First-principles data

The reaction [C2H5O]* + MoCl5 → Cl* + [C2H5O]MoCl4 at a full inhibitor layer of ethanol (bound by EtOH + OH* → C2H5O* + H2O; 3.4 per nm²) on amorphous MoO₃ slab with a surface OH density of 4.1 per nm², modeling the native oxide on molybdenum (surface cell area 1.46 nm²) was studied in rev-vdW-DF2//r²SCAN+rVV10 (remark: not checked against measurements; one patch of a glass that a learned potential made), where its ΔE_rxn (separated reactants → separated products) equals -0.20 eV.

Ti→Ni substitution (Ti in place of Ni) at the Σ3 (112)[1-10] symmetric tilt GB in CsCl-structure NiAl (1 solute atom per 0.80 nm²) was studied in PBEsol (remark: not checked against measurements), where its segregation energy at the most stable site, relative to a substitutional site in bulk NiAl (negative = favorable segregation) equals -0.67 eV.

the gas-phase abstraction Ru(cymene)(tmm) + OH → Ru(cyclo[C(CH(CH2)(CH3))CHCHC(CH3)CHCH])(tmm) + H2O (cymene: p-cymene, tmm: trimethylenemethane) was studied in ωB97X-D3(BJ), where its distance between the C and H atoms of the reacting bond in the first reactant equals 1.10 Å, its Mayer bond order (MBO) of the reactive C–H bond in the first reactant equals 0.97, its q_Hirshfeld(Ru) in the first reactant equals 0.34 e and its Hirshfeld charge of the reaction-site C atom in the first reactant equals -0.12 e.

Within optB88-vdW//r²SCAN+rVV10, the reaction MoCl5 → MoCl4* + Cl* at a full inhibitor layer of dichlorodimethylsilane (bound by SiMe2Cl2 → SiC2H6* + 2 Cl*; 2.0 per nm²) on bare tungsten(110) (surface cell area 1.48 nm²) (remark: not checked against measurements; the inhibitors move aside, over an unknown barrier) is found to have a ΔE, separated reactants → adsorbed products of -3.60 eV.

Within r²SCAN on r²SCAN+rVV10 geometries, one triplet O2 molecule in fluorosilicate glass (SiOF) with 7% F (modelled as Si36F8O68) (at one cell's lowest site, centred 3.2 Å from the nearest atom of the undisturbed glass, closest contact O to F 3.14 Å) (remark: not checked against measurements; the glass is a bond-switching model; the search can miss sites where the gas takes an electron or reacts) is found to have a dissolution energy (referenced to the free gas, negative if favorable) of -0.10 eV.

The adsorbed product of the step O-H* + (O)2Hf(C5H5)(NMe2)* → (O)3Hf(C5H5)* + HNMe2 (earlier: HfCp(NMe2)3 binds at O-H and loses NMe2 as HNMe2, then the grafted group loses NMe2 as HNMe2 to another O-H) on hydroxylated (-111) surface of monoclinic HfO₂ with 2.3 terminal and 2.3 bridging OH groups per nm² (coverage 0.76 × 10¹⁴ cm⁻²) was studied in r²SCAN on r²SCAN+rVV10 geometries (remark: the product may have lower forms), where its change in the vacuum energy level from the adsorbate-free to the adsorbate-covered surface equals -0.38 eV.

An O atom (bonded to 2 In and 1 Ga; 3.77 Å from the defect) at interstitial H (charge -1; as H on metal; nearest metals Ga at 1.7 Å, In at 2.0 Å, In at 2.4 Å, In at 3.2 Å and Ga at 3.4 Å) in amorphous InGaZnO4 of low density (4.75 g/cm³) was studied in HSE06 on r²SCAN geometries (remark: such values missed their lab check; a learned potential made the glass; usually not the lowest form at this charge), where its ¹⁷O quadrupole coupling C_Q (eQV_zz/h) equals 5.93 MHz.

Within PBEsol, the band of the twist of SiH2 bonded to Cl and Si (one mode per cell) at the reacting site after the step SiH2Cl2(g) → SiH2Cl* + Cl* (at an adatom and the nearest rest atom (bare Si and bare Si)) on clean Si(111)-2×2 with adatoms (1.5 nm² cell) (remark: not checked against measurements; the product may have lower forms; rough, from few k-points) is found to have an IR intensity per cell summed over both in-plane directions of 11 km/mol.